Simulation summary

| Crystal | Case | Functional | Remark | Result |
|---|---|---|---|---|
| amorphous Ga-Zn-O with Ga:Zn = 1:1 | O vacancy holding one H (charge 0; as H on metal; the missing O was bonded to 2 Ga and 2 Zn; nearest metals Zn at 1.9 Å, Ga at 2.1 Å, Ga at 2.1 Å, Zn at 2.3 Å and Zn at 3.2 Å) | r2SCAN | not checked against measurements; a learned potential made the glass; this form is never the stable one in HSE06 | standard deviation of the complete electron paramagnetic resonance line shape from hyperfine coupling to indium, gallium and hydrogen nuclei 15.9 mT; rms EPR linewidth ΔB_rms (whole pattern, In, Ga and H hyperfine structure, top-contributing nucleus left out) 2.1 mT; effective fraction of the ~160-atom cell over which the spin is delocalised (participation ratio) 0.042 |
| hydroxylated m-ZrO2(-111) with 4.5 bridging OH/nm² | reaction [C6H6N]* + Ru(EtCp)2 → EtCp* + [C6H6N]Ru(EtCp)* (Ru(EtCp)2 = bis(ethylcyclopentadienyl)ruthenium) at a full inhibitor layer of aniline (bound by aniline + OH* → C6H6N* + H2O; 2.3 per nm²), 1.33 nm² cell, gas at 10 Pa | transition-state theory on ωB97M-V//r²SCAN+rVV10 | not checked against measurements; from a constrained structure, not a true saddle; the product can fall back, so it assumes a further step that takes 1 s; with estimated vibrations | log10 of net reaction events per site per second at 150 °C, disregarding competing reactions -26.3; log10 of net reaction events per site per second at 250 °C, disregarding competing reactions -24.1; log10 of net reaction events per site per second at 350 °C, disregarding competing reactions -22.7 |
| a single Al adatom on Au(111) | - | r²SCAN+rVV10 | this method missed its lab check on barriers | adatom migration barrier for hopping in the most favorable direction 0.086 eV; adatom–surface atom exchange barrier, E_ex 0.198 eV |
| (2×1)-reconstructed Si(100) surface with each dimer atom capped by one Cl | Hf atom (bonded to 4 F, and to 2 Cl of the surface) of intact adsorbed HfF4, coverage 0.85 per nm² | HSE06 ΔSCF on r²SCAN+rVV10 geometries | its lab check passed, but had no case like this; its calibration, in a metal, may not carry over; at best metastable, as a reacted form is lower; less sure, as electrons probably drifted into a level that the hole pulls down; less sure for a transition metal in a compound | Hf 4f7/2 binding energy (referenced to the vacuum level of the adsorbate-free surface, calibrated to one measured line) 23.02 eV |
| interstitial O2 molecule in a-InGaO with In:Ga = 1:5 | at a site beside a void where it rests at charge 0 as a triplet O2 molecule, with O bonded to no metal, and O bonded to no metal | HSE06 (relaxed in HSE06) | a learned potential made the glass; not checked against measurements, and a related check on crystals missed; one site in one model; includes a lasting rearrangement of the glass | (2-/0) level's depth below the conduction band minimum 0.92 eV; (2-/-) level's depth below the conduction band minimum 0.75 eV |
| gas-phase reaction CH3C(O)OH + Si(O)(OSiH3)3 → CH2C(O)OH + Si(OH)(OSiH3)3 | second reactant: a molecular model of a non-bridging oxygen, which is an Si-O radical; surface modeled: silica | PBE0-D3(BJ)//ωB97X-D3(BJ) | not checked against measurements | doublet TS enthalpy relative to isolated reactants (T = 298 K) -25.1 kJ/mol |
| W(110) (clean surface) | ordered monolayer of the phosphonic acid C10H6F17O3P (R-PO(OH)2 → RPO3* + H2, R = 1H,1H,2H,2H-perfluorodecyl) | rev-vdW-DF2 | not checked against measurements; a small difference, which magnifies errors | reaction energy per additional molecule as coverage goes from 2.36 to 2.83 nm⁻² (negative if favourable) -4.0 eV; reaction energy per additional molecule as coverage goes from 2.83 to 3.54 nm⁻² (negative if favourable) -4.1 eV |
| the aqueous cleavage of the Si-O bond of Si(OSi(OH)3)2F-OSi(OH)3 (a cluster model of SiO2) by HF with H3O⁺ | 3 further explicit waters, etchant at 1 mol/L, its parts already together, associative path | r²SCAN-D4/SMD//B3LYP-D4 | this method missed its lab check; the change with temperature is unreliable | per-bond log10 TST rate (rate in s⁻¹) for 1 M preassociated etchant at T = 80 °C 1.6 |